With r2SCAN meta-GGA, we obtain for Zr3InC in Pm-3m, no. 221 a density of 6.98 g/cm³, an energy above competing phases of 37 meV/atom, a cohesive energy of 6.06 eV/atom and a states at Fermi level of 0.45 per eV per atom.
With r2SCAN+U, we obtain for KNiO2 in I-42d, no. 122 a calculated least direct gap of 1.89 eV.